Computed values

| Formula | Space group | System | Method | Remark | Result |
|---|---|---|---|---|---|
| reaction Rh(CH2CHCHCH2)(Cp)* + O* → Rh(Cp)* + CH2CHCH(CH2)O* on Rh(100) | - | - | harmonic transition-state theory on RPBE//rev-vdW-DF2 | the saddle is only one stage's, and another may be higher; a lower path, on which other bonds change too, may exist; DFT didn't follow the whole path | log10 of the backward rate constant in s⁻¹ (300 °C, per site at unit coverages) -10.6 |
| hafnon (HfSiO$_{4}$) | - | defect pair of an oxygen vacancy and the hydrogen interstitial, charge -3, atom: Hf with 1 H at 1.87 Å, 6 O at 2.21 to 2.73 Å, 1 Si at 2.52 Å and 1 Hf at 3.05 Å, 1.5 Å from the defect | HSE06 ΔSCF on r2SCAN geometries | such values missed their lab check, which had only other elements; the frozen core may make Hf's shifts 10 to 20% too large | core-level Hf 4f binding-energy shift (relative to the perfect crystal) -4.18 eV |
| amorphous indium gallium zinc oxide with an atomic ratio of In:Ga:Zn = 1:1:2 | - | Ga atom (bonded to 5 O; to 4 O without the defect; 3.44 Å from the defect) at an O vacancy (charge +2; the missing O was bonded to 4 Zn; nearest metals Zn at 1.9 Å, Zn at 2.2 Å, Zn at 2.4 Å, Zn at 2.7 Å and Zn at 2.9 Å) | r2SCAN meta-GGA | not checked against measurements; a learned potential made the glass; without the cell's charged background, about 0.2 eV higher per unit of positive charge; with the core hole its sign may differ | initial-state Ga 1s binding-energy shift (relative to its element's mean in the defect-free film) 0.45 eV; initial-state Ga 1s binding-energy shift (relative to the same atom without the defect) 0.27 eV |
| 4H-SiC | P6$_{3}$mc | defect pair of an aluminum dopant on a silicon site and a scandium dopant on a silicon site, 4H polytype, charge -1, spin 1/2, on the hexagonal site of Si and the quasi-cubic site of Si, about Cs symmetry, nucleus: Si with 4 C at 1.85 to 1.91 Å, 3.36 Å from the atom with the most spin, mean of 2 alike | PBEsol on HSE06 geometries | - | net spin on the atom (in its Voronoi cell) 0.000 electrons |
| clean W(110) surface | - | band of the W-O stretch of O bonded to Mo and W (mixed with the Mo-O stretch of O bonded to Mo and W; one mode per cell) at the reacting site after the step MoO2Cl2 → MoOCl2* + O*, A$_{cell}$ = 1.1 nm² | r2SCAN+rVV10 | not checked against measurements; the product may have lower forms | infrared intensity (per cell, field normal to the surface) 1.7 km/mol |
| bare β-Ga$_{2}$O$_{3}$ (010) surface | - | Si atom (in C4H12N2Si; bonded to 2 N, and to 2 O of the surface) of reacted SiH(NMe2)3 (split into C4H12N2Si (on Ga and O), H (on Ga) and C2H6N (on Ga)), coverage = 0.73/nm2 | PBEsol ΔSCF on r2SCAN+rVV10 geometries | not checked against measurements; the surface is metastable, as it has a lower form; other products may be lower | core-level Si 2p3/2 binding-energy shift (relative to Si bonded to H and 3 N in gaseous SiH(NMe2)3) 1.85 eV |
| tetragonal SrTiO$_{3}$ | I4/mcm | technetium dopant on a titanium site, charge 0, spin 3/2, about C1 symmetry, nucleus: Tc with 6 O at 1.97 to 2.00 Å, part of the defect and with the most spin | PBEsol on HSE06 geometries | transition-metal guests' couplings missed their lab check; some of the distortion may be the host's own; the orbital term is left out, and may be large | isotropic ⁹⁹Tc hyperfine coupling a -201 MHz; axial ⁹⁹Tc hyperfine coupling b (A∥ = a + 2b) 0.70 MHz |
| clean Ta(110) surface | - | N atom (bonded to 2 C and Si, and to Ta of the surface; one of 2 alike) of intact adsorbed SiMe2(NMe2)2, coverage = 0.81/nm2 | r2SCAN ΔSCF on r2SCAN+rVV10 geometries | not checked against measurements; at best metastable, as a reacted form is lower | core-level N 1s binding-energy shift (relative to N bonded to 2 C and Si in gaseous SiMe2(NMe2)2, after adding the adsorbate-free surface's work function) 1.22 eV; initial-state part of the N 1s shift (relative to N bonded to 2 C and Si in gaseous SiMe2(NMe2)2, after adding the adsorbate-free surface's work function) 3.56 eV; final-state (screening) part of the N 1s shift (relative to N bonded to 2 C and Si in gaseous SiMe2(NMe2)2, after adding the adsorbate-free surface's work function) -2.34 eV |